{"compound": "gamma-PdCl2", "space_group": "P21/c", "system": "sheet, 4 layers", "method": "rVV10", "orientationally averaged effective hole mass (harmonic average) [m₀]": 1.422}